Computed values

Mg_{Si}–B_{Si} in 4H-SiC (space group #186) (4H polytype, charge 0, C1 symmetry, local vibrational mode: the highest of 3, mostly of atoms other than the defect's B, in a phonon gap) was studied in PBEsol at r2SCAN's lattice (remark: its lab check passed, but had no case like this; the ground state's spin is unsure), where its harmonic vibrational frequency equals 703 1/cm. Within PBEsol, the band of the antisymmetric C-H stretch of CH2 bonded to C and N (2 modes per cell) at the reacting site after the step O-H* + SiMe3(NEt2) → O-SiMe2(NEt2)* + CH4 on a-SiO₂ with 4.1 surface OH sites per nm² (1.5 nm² cell) (remark: one small patch, and a learned potential made the glass; the product may have lower forms) is found to have a ⟨d⟩ of the stretching bonds of 1.106 angstrom. Within PBEsol, an isolated W atom adsorbed at the B-type ledge of Mg(0001) (triangular microfacet geometry) (remark: the same calculation in r2SCAN+rVV10 missed its lab check on metal adatoms; the adatom is metastable, as it's lower once it enters or rearranges the surface; functionals disagree on its spin) is found to have an energy change on adsorbing a free atom at the step's foot (negative if bound) of -3.970 eV. Within HSE06, oxygen vacancy occupied by two hydrogen atoms in low-density amorphous InGaZnO₄ (4.75 g/cm³) (remark: a learned potential made the glass; not checked against measurements) is found to have a lowest single-hop barrier, standard deviation over sites (q = 0, H moves among the metals) of 0.25 eV. Within r2SCAN with a full core hole, an O atom (neighbours Zn at 1.90 Å (which has 3 O), Zn at 1.98 Å (4 O), Zn at 2.02 Å (4 O), In at 2.44 Å (6 O); 2.45 Å from the defect) at an O vacancy (charge +2; the missing O was bonded to 4 Zn; nearest metals Zn at 2.0 Å, Zn at 2.1 Å, Zn at 2.3 Å, Zn at 2.5 Å and Zn at 3.3 Å) in amorphous indium-zinc oxide (1:5 In:Zn) (remark: such values missed their lab check; a learned potential made the glass; includes a lasting rearrangement of the glass) is found to have an O K-edge absorption onset shift relative to the same atom without the defect of -0.40 eV and an O K-edge absorption centroid shift relative to the same atom without the defect of 0.25 eV. A Cl atom (bonded to Hf of the surface; accepting an H bond from O) of reacted AlCl3 (split into AlCl2 (on Hf and O) and Cl (on Hf)) on hydroxylated monoclinic HfO₂ (001) facet with 7.6 μ-OH groups per nm² (coverage 0.95 per nm²) was studied in r2SCAN ΔSCF on r2SCAN+rVV10 geometries (remark: its lab check passed, but had no case like this; other products may be lower), where its Cl 2p3/2 core-level binding energy (CLBE, from the surface's pre-adsorption vacuum level, aligned to one measured peak) equals 202.66 eV. Within PBEsol (partly with r2SCAN force constants) + T-matrix and Boltzmann transport, Cr on Ga's site in α-Ga2O3 (space group R-3c) (neutral, 3 unpaired electrons, 1e20 defects/cm³, 300 K, relaxation-time approximation) (remark: the same calculation in r2SCAN missed its lab check; leaves out scattering by the defect's spin or reorientation) is found to have an upper cutoff frequency for 50% of the cumulative phonon thermal conductivity of 2.5 THz and a phonon mean free path at 50% cumulative thermal conductivity of 67 nm. the reaction CpNi(NO)(g) + N₂H₄(g) → Ni(NH₂NH)(NO)(g) + C5H6(g) was studied in ωB97X-D3(BJ) (remark: spin-contaminated), where its r(Ni–C) of the reacting bond in the first reactant equals 2.14 angstrom, its Mayer bond order of the reacting Ni-C bond in the first reactant equals 1.74 and its net charge on the Ni atom in reactant 1 by Hirshfeld partitioning equals 0.17 e. Oᵢ–Hf_{Y} in bixbyite Y₂O₃ (in its lowest form at each charge) was studied in DD-r2SCAN (remark: not checked against measurements), where its relaxation volume at charge -2, Fermi level at the top of the valence band equals 3.6 Å^3 and its trace of the relaxation volume tensor for q = -2, EF at the CBM equals -5.8 Å^3. One impact of a neutral 25 eV Br atom on bare silicon (100) with p(2×2) dimer buckling (incident along the normal, on a line that passes 1.79 Å from Si at the top and 0.84 Å from Si 1.4 Å below the top, slab at 0 K, depths below the host's highest atom, negative above it) was studied in r2SCAN molecular dynamics (remark: one trajectory, not a mean), where its E_kin,proj(t = 41.1 fs) equals 20.39 eV, its E_kin,proj(t = 50.6 fs) equals 14.57 eV, its E_kin,proj(t = 166.2 fs) equals 0.23 eV, its E_kin,proj(t = 361.2 fs) equals 1.22 eV, its E_kin,proj(t = 511.2 fs) equals 1.47 eV and its E_kin,proj(t = 694.2 fs) equals 0.95 eV. Within rev-vdW-DF2, the reaction Hf(MeCp)2N* → Hf(MeCp)2* + N* on Hf/N-terminated HfN(100) (remark: this method missed its lab check; an adsorbate's ring lies on the surface, and has nearly left its metal; the barrier may be far too high, as the path may not begin at the reactant's lowest pose) is found to have an activation energy from the adsorbed reactant of 2.68 eV. Within RPBE ΔSCF on r2SCAN+rVV10 geometries, a surface Ta atom (bonded to 5 N, and to C of the adsorbate; 0.6 Å below the adsorbate-free surface's top heavy atom) beside intact adsorbed AlMe2Cl on distorted cubic TaN(100) without adsorbates (coverage 0.65 per nm²) (remark: its lab check passed, but had no case like this; the thin slab distorts; the surface is metastable, as it has a lower form; the slab is probably too thin, so it may be 0.4 eV off) is found to have a XPS chemical shift of Ta 4f7/2 from the substrate component of -0.17 eV.